HfSnO4 in I41/amd by r²SCAN → ω_max(Γ) of the simulation cell 868.3 cm-1
Li4GeS4 in Cmcm by PBE → ω_max(Γ) of the simulation cell 445.1 cm-1
zinc-blende AlAs in F-43m by PBEsol+D3(BJ) → ω_max(Γ) of the simulation cell 395.1 cm-1
GeSn5N8 in Pm by MACE-MPA-0 (machine-learned potential) → ω_max(Γ) of the simulation cell 735.9 cm-1
BaSrZrTiO6 in I-4 by PBEsol → ω_max(Γ) of the simulation cell 793.9 cm-1
In3GaTe4 in I422 by LDA → ω_max(Γ) of the simulation cell 188.7 cm-1
Cd3Hg3Se2STe3 in Cm by PBEsol → ω_max(Γ) of the simulation cell 256.9 cm-1, mixing energy relative to CdHgSeTe and CdHgSTe in the R3m structure -0.679 meV per atom
InGaPAs in Cm by PET-OMAD-S (machine-learned potential) → ω_max(Γ) of the simulation cell 311.6 cm-1
Pb2SeSO6 in Pm by SevenNet-l3i5 (machine-learned potential) → ω_max(Γ) of the simulation cell 878.5 cm-1, mixing energy relative to PbSO3 and PbSeO3 in the P21/m structure 1.511 meV per atom
BaPbTi2O6 in I4mm by PBEsol → ω_max(Γ) of the simulation cell 783.6 cm-1
BaCa2NBi in P4/mmm by PBEsol → ω_max(Γ) of the simulation cell 282.8 cm-1
zinc-blende ZnS in F-43m by PBEsol → ω_max(Γ) of the simulation cell 322.9 cm-1
CaZnO2 in Cmmm by MACE-MPA-0 (machine-learned potential) → ω_max(Γ) of the simulation cell 524.6 cm-1
BaSrTi2O6 in I4mm by PBE → ω_max(Γ) of the simulation cell 770.5 cm-1
AgAuPb8 in C222 by SevenNet-l3i5 (machine-learned potential) → ω_max(Γ) of the simulation cell 93.12 cm-1
Pb4Te3S in Pm-3m by PBEsol → ω_max(Γ) of the simulation cell 93.60 cm-1
Hf3Si3N8 in Imm2 by PET-MAD-S 1.6 (machine-learned potential) → ω_max(Γ) of the simulation cell 998.9 cm-1
Na2TeO3 in P-3 by PBEsol → ω_max(Γ) of the simulation cell 733.5 cm-1
Ag3ClF2 in I4/mmm by PBEsol → ω_max(Γ) of the simulation cell 306.0 cm-1
Pb2Ge2SSeTe2 in Pmm2 by SevenNet-l3i5 (machine-learned potential) → ω_max(Γ) of the simulation cell 194.8 cm-1
HfNbZrTiO8 in I-4 by MACE-MPA-0 (machine-learned potential) → ω_max(Γ) of the simulation cell 672.4 cm-1
WTeMoO9 in P3m1 by PET-OMAD-S (machine-learned potential) → ω_max(Γ) of the simulation cell 1004 cm-1
CsRbSnBr4Cl2 in I-4m2 by LDA → ω_max(Γ) of the simulation cell 284.0 cm-1, mixing energy relative to CsRbSnBr6 and CsRbSnCl6 in the F-43m structure 5.724 meV per atom
Si2GeO6 in C2 by LDA → ω_max(Γ) of the simulation cell 1084 cm-1, mixing energy relative to SiO2 and GeO2 in the P3221 structure 3.893 meV per atom